According to r2SCAN+rVV10, a near-interfacial O-DB (backed by 2 Hf, H added) in the amorphous HfO2/1L-MoS2 stack (1.5 Å into the a-HfO2 from interface 2) (remark: one site in one model; shallow levels aren't counted; a lower structure may be missing) has a stable charge state q for all Fermi levels in the gap of the MoS2 monolayer of 0.00 e.

At the RPBE level, Y segregated at the Σ3 (111)[1-10] symmetric tilt grain boundary in fcc Cu (solute concentration at the boundary of 1 atom/0.66 nm²) (remark: only its sign in r2SCAN was checked against measurements) shows a Rice-Wang change in cleavage work per impurity atom (negative when embrittling), impurity at its minimum-energy site on either cleaved surface of -1.23 eV.

At the ωB97M-V//ωB97X-D3(BJ) level, the gas-phase dissociation Hf(NiPr2)(OMe)3⁺ → Hf(OMe)3 + NiPr2⁺ (rearranged) (remark: not checked against measurements) shows a reaction energy for dissociation at 0 K of 1.73 eV.

According to HSE06 on r2SCAN geometries, an O atom (bonded to 3 In; to 3 In and 1 Ga without the defect; 2.92 Å from the defect) at interstitial H (charge -1; as H on metal; nearest metals In at 1.8 Å, Ga at 2.1 Å, In at 2.7 Å, In at 2.9 Å and In at 3.3 Å) in a-In-Ga-O (cation ratio In:Ga = 3:1) (remark: such values missed their lab check; a learned potential made the glass; usually not the lowest form at this charge) has a NQCC C_Q for ¹⁷O of -3.43 MHz.